cubic diamond (carbon), B on a lattice site, electrically neutral, paramagnetic with 1 unpaired e⁻ by DFT-HSE06 (remark: its small supercell probably lowers the symmetry; rough, as its electronic state depends on the k-points) -> distance between B and its 2 nearest C neighbours 1.56 Å, separation between boron and its 3rd closest neighbouring carbon atom 1.59 Å, B–C distance (4th nearest C atom) 1.60 Å